Calculated properties

crystal; space group; method; density of electronic states g(E) within roughly 0.2 eV on either side of the Fermi level [states/eV per atom]
CaYCu2Ga4; Amm2; DFT (LDA); 0.316